[PBEsol on r²SCAN+rVV10 geometries] short-circuited Mo(110)/wurtzite Al0.67Sc0.33N(0001)/Mo(110) capacitor, 8 cation planes thick, ordered alloy with zigzag chains of the rarer cation, bcc Mo strained to fit the film, abrupt single-domain model, with Al in place of the metal of the electrode's first plane at its top interface, at the top electrode (remark: the same calculation in r2SCAN+rVV10 missed its lab check; an electrode reconstructed; includes any change in the interface's bonding): n-type Schottky barrier for P away from the electrode relative to P toward it = -0.58 eV
[r²SCAN+rVV10] 2-atom Nb cluster on α-SiO2(101) (cristobalite) with a surface F density of 4.9 nm⁻², best structure from the search, no reaction with the substrate (remark: this method missed its lab check; rests on an intact structure that is metastable against reacting with the surface; the flat form isn't level): energy gain per atom on clustering of isolated adatoms (positive if clustering is favourable) = 2.00 eV, reaction energy for cluster(N) → cluster(N−1) + isolated adatom, all adsorbed = 4.00 eV, E/atom above the bulk metal = 4.31 eV, E_bind per atom, free-atom reference (positive = stable) = 2.45 eV
[PBEsol on HSE06 geometries] monoclinic HfO2 (space group P2_1/c), pair made of a F dopant on an O site and an Y dopant on a Hf site, charge -1, spin 1/2, on the O site with 3 Hf at a mean 2.08 Å, about C1 symmetry, nucleus: Hf with 7 O at 2.04 to 2.24 Å, 3.53 Å from the atom with the most spin: N↑ − N↓ in the atom's Voronoi cell = 0.015 electrons
[PBEsol ΔSCF on r²SCAN+rVV10 geometries] clean monoclinic ZrO2(-111) surface, I atom (in I3Ti; bonded to Ti, and to 2 Zr of the surface) of reacted TiI4 (split into I3Ti (on O and Zr) and I (on Zr)), 0.75 nm⁻² coverage (remark: not checked against measurements; other products may be lower): core-level I 3d5/2 binding-energy shift (relative to I bonded to Ti in gaseous titanium tetraiodide) = -1.57 eV